Simulation summary

Sr2Ag2CuO2Se2 [I4/mmm] was studied in HSE06 hybrid DFT (remark: doubtful: it includes the strain energy of another functional's geometry), where its formation energy equals -1.33 eV/atom.